DFT results

[HSE06] rutile SnO₂, Ca_Sn, charge -1, spin 1/2, about Cs symmetry, nucleus: Sn with 6 O at 1.99 to 2.08 Å, 4.77 Å from the atom with the most spin (remark: the isotropic part lacks core polarization): ¹¹⁹Sn isotropic hyperfine parameter = 12.7 MHz, anisotropic ¹¹⁹Sn hyperfine coupling constant b (A∥ = a + 2b) = 0.26 MHz